DFT results

Compound, Symmetry, Case, Functional, Remark, Result
monoclinic HfO2, P21/c, "As on O's site, on the O site with 4 Hf neighbours at a mean 2.20 Å, net spin 1 μB at charge +4 and 0 μB at charge +3", r²SCAN + one-dimensional multiphonon theory with HSE06 coupling, "it has rearranged away from the named sites; one charge is never the lowest (negative U); the host also self-traps holes; the repulsion is overstated; depends on where the coupling is taken; such values missed their lab check badly, and real capture can be far faster", "direct nonradiative multiphonon hole capture cross section at room temperature, initial charge state +3 1.8e-22 cm²"
4H-SiC, -, "vacancy-F pair (Va(Si)–F(C)), hexagonal Si site plus cubic (k) C site, M(q = +2) = 1 μ_B, M(q = +1) = 2 μ_B", HISS + one-dimensional multiphonon theory with HSE06 coupling, "may be a broken-symmetry spin state; such values missed their lab check badly, and real capture can be far faster", "direct nonradiative multiphonon hole capture cross section at room temperature, initial charge state +1 9.9e-22 cm²"
Ge-I, -, "vacancy-C pair (Va(Ge)–C(Ge)), spin-polarized, total moment 1 μB at charge state -1 and 2 μB at charge state -2", DD-r²SCAN + one-dimensional multiphonon theory with HSE06 coupling, "the spin is unsure; depends on the cell's size; from an extrapolated curve; other routes probably dominate; such values missed their lab check badly, and real capture can be far faster", "direct multiphonon electron capture cross-section at room temperature, charge state -1 1.6e-18 cm²"
quartz (SiO2), P3221, "interstitial Fe, μ_tot(q = -1) = 3 μB, μ_tot(q = -2) = 2 μB, q = -1 in a metastable atomic configuration", HISS + one-dimensional multiphonon theory with HSE06 coupling, "a real capture probably passes through an excited state; the repulsion is overstated; such values missed their lab check badly, and real capture can be far faster", "direct multiphonon electron capture cross-section at room temperature, charge state -1 4.5e-19 cm²"
beta-Si3N4, P63/m, "Bi on Si's site, net spin 1 μB at charge -2 and 0 μB at charge -3", HISS + one-dimensional multiphonon theory with HSE06 coupling, "it has rearranged away from the named sites; one vibration describes it poorly; the repulsion is overstated; depends on where the coupling is taken; such values missed their lab check badly, and real capture can be far faster", "direct multiphonon electron capture cross-section at room temperature, charge state -2 1.2e-19 cm²"
alpha-Al2O3, R-3c, "interstitial Ru, net spin 2 μB at charge 0 and 1 μB at charge -1", DD-r²SCAN + one-dimensional multiphonon theory with HSE06 coupling, "the spin is unsure; a lower electronic state was found; one charge is never the lowest (negative U); one vibration describes it poorly; from an extrapolated curve; such values missed their lab check badly, and real capture can be far faster", "direct multiphonon electron capture cross-section at room temperature, charge state 0 9.4e-20 cm²"
InGaZnO4, P2/m, "vacancy-vacancy pair (Va(Zn)–Va(O)), ordered cation arrangement, at the O site with 2 Ga and 2 Zn nearest neighbours, mean distance 1.99 Å, net magnetization 0 μB in charge state +2 and 1 μB in charge state +1, metastable structure in charge state +1", DD-r²SCAN + one-dimensional multiphonon theory with HSE06 coupling, "one charge is never the lowest (negative U); from an extrapolated curve; other routes probably dominate; near or past the s-wave limit, so it only shows fast capture; such values missed their lab check badly, and real capture can be far faster", "direct multiphonon electron capture cross-section at room temperature, charge state +2 7.9e-13 cm²"
diamond cubic Si, Fd-3m, "interstitial Sc, spin-polarized, total moment 0 μB at charge state +3 and 1 μB at charge state +2", HSE06 + one-dimensional multiphonon theory, "other routes probably dominate; such values missed their lab check badly, and real capture can be far faster", "direct nonradiative multiphonon hole capture cross section at room temperature, initial charge state +2 4.2e-20 cm²; direct nonradiative multiphonon hole capture cross section at T = 150 K, initial charge state +2 6.7e-21 cm²; direct nonradiative multiphonon hole capture cross section at T = 450 K, initial charge state +2 9.2e-20 cm²; direct multiphonon rate coefficient for hole capture at room temperature into the defect with initial charge q = +2 6.6e-13 cm³/s; Ea(σp) near 300 K, q = +2 before capture 0.06 eV"